Calculated properties

aqueous-phase deprotonation step [PtCl2(OH)2(H2O)2] → [PtCl2(OH)3(H2O)]⁻ + H⁺ by ωB97M-V/C-PCM//B3LYP-D4 with no outer waters and a literature proton hydration energy (remark: the same calculation in ωB97M-V/SMD missed its lab check) -> pKa at 25 °C 0.0
aqueous cleavage of the Si-O bond of Si(CH3)2(CH2OC(O)(C(CH3)(=CH2)))-OCH3 by acid hydrolysis with H3O⁺, 3 added explicit waters, c(etchant) = 1 mol/L, along the associative path by PBE0-D3(BJ)/SMD//B3LYP-D4 (remark: this method missed its lab check; the change with temperature is unreliable) -> log10 of the Eyring rate per bond in s⁻¹ (80 °C, 1 mol/L of etchant) 2.1, log10 of the Eyring rate per bond in s⁻¹ (160 °C, 1 mol/L of etchant) 2.1
HI adsorbed on hydroxylated monoclinic ZrO2(-111) with 4.5 × 10¹⁴ bridging OH per cm², intact molecule, surface coverage 0.75 nm^-2 by r2SCAN+rVV10 (remark: not checked against measurements; at best metastable, as a reacted form is lower in r2SCAN+rVV10) -> adsorption energy (negative if bound) -0.49 eV
InGaZnO4 (P2/m, monoclinic), gallium-site vanadium, Ga and Zn ordered in rows, charge +1, spin 1/2, about Cs symmetry, nucleus: In with 6 O at 2.14 to 2.22 Å, 3.63 Å from the atom with the most spin, mean of 2 alike by r2SCAN on HSE06 geometries (remark: the isotropic part lacks core polarization) -> isotropic ¹¹⁵In hyperfine coupling a 71.8 MHz, axial ¹¹⁵In hyperfine coupling b (A∥ = a + 2b) 2.36 MHz